Formula & Space group & System & Theory & Remark & Result \\
\hline
Ba2HfTiO6 & P4/mmm & - & DFT (PBE) & doubtful: it includes the strain energy of another functional's geometry & total-energy difference E − E(ordered Pmm2) 7.103 meV atom⁻¹ \\
Mo$_2$S$_2$SeTe & P3m1 & under uniaxial strain of -1% in the [0001] direction & PBE+D3(BJ) & - & average Poisson strain 0.060 % \\
Hf2Pt2S7Se & Cm & - & r2SCAN meta-GGA & - & calculated E$_g$ 0.80 eV \\
Ba$_4$Zr$_3$SnO$_{12}$ & P4/mmm & -1% biaxial strain parallel to (001) & DFT (PBEsol) & - & hole effective mass m$_h$* harmonically averaged over directions 1.640 m₀; elastic strain energy 3.262 meV atom⁻¹; mean biaxial stress (tension positive) -3.691 GPa \\
Ti$_2$Sb & I4/mmm & - & DFT-LDA & doubtful: it includes the strain energy of another functional's geometry & formation enthalpy -0.53 eV per atom \\
Hf$_2$ZrTiN$_4$ & C2/m & - & r2SCAN meta-GGA & - & minimum first-shell coordination distance d$_{min}$ of Zr 2.264 Å; distance from zirconium to the furthest atom in its first coordination sphere 2.273 Å \\
InAuO & P4/mmm & - & MACE-MPA-0 (machine-learned potential) & - & C$_{11}$ 130.3 GPa; C$_{12}$ 114.6 GPa; C$_{13}$ 84.08 GPa; C$_{33}$ 132.2 GPa; C$_{44}$ 1.03 GPa \\
B1 cesium bromide & - & -1.5% biaxial strain parallel to (001) & PBEsol+D3(BJ) & - & mean atomic volume 42.4 Å^3/atom \\
W$_2$Se$_3$Te & - & free-standing 2D crystal, uniaxially strained in-plane by +2.25%, normal to a shortest lattice vector, remaining dimensions unchanged & DFT (PBE) & - & elastic strain energy 5.291 meV atom⁻¹; uniaxial membrane stress (negative in compression) 2.282 N/m \\
barium vanadium sulfide & P6$_3$/mmc & applied [0001]–[1-100] shear of +3% & SevenNet-l3i5 (machine-learned potential) & - & elastic strain energy 0.047 meV atom⁻¹; shear stress τ 0.031 GPa \\
CdZrTa$_2$O$_8$ & Cm & - & DFT (PBEsol) & doubtful: it includes the strain energy of another functional's geometry & formation enthalpy -2.69 eV per atom \\
CrZrHfN3 & P3m1 & - & r2SCAN meta-GGA & - & density of states N(E) averaged over approximately E$_F$ ± 0.4 eV 0.255 states/eV per atom; largest on-site spin moment 2.387 Bohr magnetons \\